Compound, Space group, Case, Theory, Remark, Result
AlVB₂O₆, No. 148, -, r2SCAN+U, the magnetic order is undecided, net spin moment 0.2 Bohr magnetons per atom
RhCr₃AlO₁₂, No. 148, -, r2SCAN+U, -, theoretical smallest valence-to-conduction band separation at the same k-point 1.19 eV; theoretical E_g (with SOC) 1.17 eV
NbSnGaO₆, No. 113, -, HSE, -, average volume per atom 11 Å3/atom
In₄Te₂Se₃, No. 164, spin-orbit: if heavy, "Ziman's formula (on r2SCAN's electron-phonon coupling, with PBEsol's spin-orbit correction)", -, "phonon-limited TCR at 300 K (r2SCAN, including any SOC correction) 0.340 % per K"
TiCuNa₂O₄, No. 2, -, r2SCAN+U, the magnetic order is undecided, net spin moment 0.1 Bohr magnetons per atom
SiAs3, R-3m, -, r²SCAN, -, theoretical density 4.02 g/cm3; energy relative to the most stable decomposition products 36 meV atom⁻¹; cohesive energy (E_coh) 3.37 eV per atom
Si₃As₄, No. 12, -, HSE, -, theoretical smallest valence-to-conduction band separation at the same k-point 1.40 eV
K2W2O7, P21/c, -, G0W0 from r2SCAN, -, "theoretical minimum direct gap minus fundamental gap from G0W0, excluding exciton binding 0.69 eV"
La₂Si₂O, No. 59, -, r²SCAN, -, formation enthalpy -1.7 eV per atom
NbTlO₂Br₂, No. 38, -, HSE, -, theoretical smallest valence-to-conduction band separation at the same k-point 3.15 eV
Li₅SbO₅, No. 12, start: HSE06, G0W0 from HSE06 (with r2SCAN's spin-orbit coupling added), -, "spin-orbit-corrected minimum direct gap from HSE06-based G₀W₀ 6.91 eV; minimum direct gap minus fundamental gap (G0W0 on HSE06, with spin-orbit coupling) 0.38 eV"
Ag2PtO3, Cm, -, r2SCANh, -, net spin moment 0.0 Bohr magnetons per atom
Ta₂PrSi₂C, No. 123, -, r²SCAN, -, formation enthalpy -0.6 eV per atom
PtPo₇O₁₆, No. 5, -, GGA-PBEsol, -, average volume per atom 14 Å3/atom
Ti₂SiC MAX phase(112̄0), -, -, r²SCAN, -, work function 3.1 eV
PoSe₃(021), No. 63, -, r2SCAN+rVV10, -, surface energy 0.2 J/m^2